reduced-density amorphous InGaZnO4 (ρ = 5.24 g cm⁻³), O atom (bonded to 1 In, 1 Ga and 1 Zn at 1.85 to 2.07 Å), sample 2, generated by quenching, no defect introduced by HSE06 on r2SCAN geometries (remark: such values missed their lab check; a learned potential made the glass) -> ¹⁷O quadrupole coupling C_Q (eQV_zz/h) 4.61 MHz